With r2SCAN, we obtain for the zirconium molybdenum germanide Zr2MoGe2 in No. 127 (+3% biaxial strain parallel to (100), zero out-of-plane strain) (remark: doubtful: the k-mesh, or the interpolation on it, may be too coarse) an electronic density of states near the Fermi level (within about 0.2 eV) of 0.311 states/eV per atom.
With PBEsol, we obtain for ordered MgS0.25Te0.75 in No. 160 an elastic constant C13 of 27.56 GPa, an elastic constant C33 of 67.73 GPa, an elastic constant C44 of 10.18 GPa, a Poisson's ratio νH in the Hill approximation of 0.357, an isotropic aggregate VP of 4.010 km s⁻¹ and a transverse elastic wave velocity in the polycrystal of 1.890 km s⁻¹.
With SCAN, we obtain for Ga2Al2BAs5 in No. 160 a calculated E_gap of 0.35 eV.
Calculations on ordered SrAgP0.5Sb0.5 in No. 187 (external pressure of 2 GPa) with HSE06 yield a calculated minimum direct energy gap of 0.409 eV.